Simulation summary

β-Si3N4 (P63/m), interstitial Rh, net spin 1 μB at charge -2 and 0 μB at charge -3 | HISS + one-dimensional multiphonon theory with HSE06 coupling (remark: one charge is never the lowest (negative U); the same atoms are lower as another defect; the repulsion is overstated; such values missed their lab check badly, and real capture can be far faster) | direct multiphonon capture cross-section at 300 K (electron capture at charge -2) 1.9e-19 cm²
monoclinic HfO2 (P21/c, No. 14), Hf-site Au, total magnetic moment 1 μB for q = -2 and 0 μB for q = -3 | DD-r2SCAN + one-dimensional multiphonon theory with HSE06 coupling (remark: it has rearranged away from the named sites; the carrier changes its orbital on the way; one vibration describes it poorly; the host also self-traps holes; from an extrapolated curve; near or past the s-wave limit, so it only shows fast capture; depends on where the coupling is taken; such values missed their lab check badly, and real capture can be far faster) | direct multiphonon capture cross-section at 300 K (hole capture at charge -3) 1.2e-15 cm²
4H-SiC, H-P pair (H_{i}–P_{Si}), at the h site of Si, total magnetic moment 1 μ_B for q = +1 and 0 μ_B for q = 0, metastable configuration for q = +1 | HSE06 + one-dimensional multiphonon theory (remark: one charge is never the lowest (negative U); other routes probably dominate; such values missed their lab check badly, and real capture can be far faster) | direct multiphonon capture cross-section at 300 K (electron capture at charge +1) 1.8e-21 cm² | direct multiphonon capture cross-section at 150 K (electron capture at charge +1) 1.5e-21 cm² | direct multiphonon capture cross-section at 450 K (electron capture at charge +1) 4.5e-21 cm² | direct multiphonon capture coefficient at 300 K (electron capture at charge +1) 3.5e-14 cm³/s | activation energy of the capture cross-section near 300 K (electron capture at charge +1) 0.04 eV